{"compound": "TaPd2Al", "space_group": "P4/mmm", "method": "GGA-PBEsol", "elastic stiffness c13 [GPa]": 175.0, "elastic stiffness c33 [GPa]": 259.9, "elastic stiffness c44 [GPa]": 121.6, "Poisson's ratio (Voigt–Reuss–Hill average)": 0.328, "isotropic aggregate VP [km s⁻¹]": 5.102, "polycrystalline shear wave velocity [km s⁻¹]": 2.583}
{"compound": "Mg2Cd3SeTe4", "space_group": "R3m", "method": "GGA-PBEsol", "elastic stiffness c13 [GPa]": 28.31, "elastic stiffness c33 [GPa]": 65.29, "elastic stiffness c44 [GPa]": 11.41, "Poisson's ratio (Voigt–Reuss–Hill average)": 0.353, "isotropic aggregate VP [km s⁻¹]": 3.421, "polycrystalline shear wave velocity [km s⁻¹]": 1.629}
{"compound": "HfTiNbAu", "space_group": "P4mm", "method": "GGA-PBEsol", "elastic stiffness c13 [GPa]": 127.2, "elastic stiffness c33 [GPa]": 192.1, "elastic stiffness c44 [GPa]": 69.81, "Poisson's ratio (Voigt–Reuss–Hill average)": 0.365, "isotropic aggregate VP [km s⁻¹]": 4.185, "polycrystalline shear wave velocity [km s⁻¹]": 1.928}
{"compound": "FeCo4Mn", "space_group": "P3m1", "method": "GGA-PBEsol", "elastic stiffness c13 [GPa]": 81.22, "elastic stiffness c33 [GPa]": 379.6, "elastic stiffness c44 [GPa]": 102.5, "maximum atom-resolved spin moment [Bohr magnetons]": 1.791, "Poisson's ratio (Voigt–Reuss–Hill average)": 0.261, "isotropic aggregate VP [km s⁻¹]": 6.233}
{"compound": "Pb3Hf2ZrO9", "space_group": "P3m1", "method": "GGA-PBEsol", "elastic stiffness c13 [GPa]": 86.47, "elastic stiffness c33 [GPa]": 193.4, "elastic stiffness c44 [GPa]": 50.31, "Poisson's ratio (Voigt–Reuss–Hill average)": 0.307, "isotropic aggregate VP [km s⁻¹]": 4.811, "polycrystalline shear wave velocity [km s⁻¹]": 2.536}
{"compound": "Eu2Cu2SiGe", "space_group": "P-6m2", "method": "r²SCAN", "elastic stiffness c13 [GPa]": 44.85, "elastic stiffness c33 [GPa]": 75.98, "elastic stiffness c44 [GPa]": 41.25, "maximum atom-resolved spin moment [Bohr magnetons]": 6.711, "Poisson's ratio (Voigt–Reuss–Hill average)": 0.268, "isotropic aggregate VP [km s⁻¹]": 4.124}
{"compound": "Y2ZnCo3", "space_group": "R-3m", "method": "r²SCAN", "remark": "doubtful: it relaxed to a cell whose proportions differ from the given one's by over 8%", "elastic stiffness c13 [GPa]": 51.04, "elastic stiffness c33 [GPa]": 132.3, "elastic stiffness c44 [GPa]": 26.87, "maximum atom-resolved spin moment [Bohr magnetons]": 1.670, "Poisson's ratio (Voigt–Reuss–Hill average)": 0.312, "isotropic aggregate VP [km s⁻¹]": 4.585}
{"compound": "NiTa", "space_group": "P4/nmm", "method": "DFT-LDA", "elastic stiffness c13 [GPa]": 193.2, "elastic stiffness c33 [GPa]": 359.7, "elastic stiffness c44 [GPa]": 111.3, "Poisson's ratio (Voigt–Reuss–Hill average)": 0.342, "isotropic aggregate VP [km s⁻¹]": 4.983, "polycrystalline shear wave velocity [km s⁻¹]": 2.441}